Computed values

crystal & symmetry & system & functional & remark & relaxation volume (charge 0) [Å³] \\
\hline
beta-trisilicon tetranitride & P6$_3$/m, hexagonal & substitutional B impurity at the Si site ($\mathrm{B_{Si}}$), most stable configuration of each charge state & DD-r²SCAN & not checked against measurements & -6.1 \\